ordered Al0.25In0.25Ga0.5P0.75As0.25 (Cm, monoclinic) / DFT-HSE06 / ΔE_f: -0.5 eV per atom
CuAl2 (Cmmm, orthorhombic) / DFT (LDA) / DOS near E_F (about ±0.2 eV): 0.347 states/eV per atom
Zn2SnSiN4 (I-4) / DFT-PBEsol / ΔE_f: -0.5 eV per atom
Na2BeGeSe3S (P1, triclinic), ε_biax = -1.5% in the (001) plane / DFT-r2SCAN / mean atomic volume: 23 A^3/atom
GeSiO4 (I-4), on the lattice of SnSiO4 / DFT-HSE06 / calculated smallest direct gap: 6.213 eV
NbVFe (Imma, orthorhombic), ε_biax = -2.4% in the (010) plane / DFT-HSE06 / lowest zone-centre optic mode frequency (negative when imaginary): 100.3 cm⁻¹
Sc2C3N6 (C2/m, monoclinic) / DFT-r2SCAN (remark: without LO-TO splitting) / highest optical phonon frequency at Γ: 2137 cm⁻¹
Cs2NaLiTeSe (I212121) / DFT-PBEsol / m_h* (harmonic average over directions): 0.891 m₀ / modulus of rigidity (Hill average): 8.79 GPa / aggregate Young's modulus Y (VRH): 22.65 GPa / highest Γ-point phonon frequency of the simulation cell: 271.0 cm⁻¹ / ΔE_mix vs. P-4m2 Cs2NaLiTe2 and P-4m2 Cs2NaLiSe2: 10.55 meV atom⁻¹ / ν_VRH: 0.288